At the HISS level, an O dangling bond (backed by one Si) with added H near the interface of amorphous SiO2 on monolayer MoS2 (at a depth of 0.5 Å in amorphous SiO₂ from interface 1) (remark: one site in one model; shallow levels aren't counted; a lower structure may be missing) shows an energetically favoured defect charge q throughout the energy gap of single-layer MoS₂ of 0.00 e.
According to HSE06+D3(BJ), an extra hydrogen atom in an interstitial position near the boundary between HfO₂ (amorphous) and MoS₂ (monolayer) (depth of 0.5 Å in amorphous HfO₂ from interface 2, 1 O neighbor(s) in charge state +1, 1 S neighbor(s) in charge state -1) (remark: one site in one model; shallow levels aren't counted) has an energetically favoured defect charge q throughout the energy gap of single-layer MoS₂ of 1 e.